Calculated properties

Calculations on a Sc–Ti defect pair (Sc_Al–Ti_Al) in aluminum nitride (charge +1, atom: Sc with 4 N at 2.03 to 2.08 Å, part of the defect) with PBEsol ΔSCF on r²SCAN geometries (remark: such values missed their lab check, which had only other elements) yield a Sc 2p core-level binding energy shift relative to substitutional Sc on the Al site in charge state 0 of 0.60 eV.
With r²SCAN ΔSCF, we obtain for Na on Mg's site next to Sc on Mg's site in MgO in Fm-3m (charge 0, atom: Sc with 6 O at 2.08 to 2.13 Å, part of the defect) (remark: such values missed their lab check, which had only other elements) a Sc 2p core-level binding energy shift relative to substitutional Sc on the Mg site in charge state +1 of -0.45 eV, an initial-state component of the Sc 2p XPS chemical shift, referenced to scandium substituting for magnesium in the +1 charge state of -0.44 eV and a final-state component of the Sc 2p CLS (vs. Sc_Mg with q = +1) of -0.01 eV.